First-principles data

Calculations on V4GaAl4 (I4/mmm, tetragonal) with r2SCAN meta-GGA yield a mean Bader charge on vanadium atoms of 0.27 e, a mean Bader charge on gallium atoms of -1.49 e and a mean Bader charge on aluminum atoms of 0.11 e.
Calculations on NiIr3Sb8 (P2/m, monoclinic) with r2SCAN meta-GGA yield a mean Bader charge on nickel atoms of -0.28 e, a mean Bader charge on iridium atoms of -0.89 e and a mean Bader charge on antimony atoms of 0.37 e.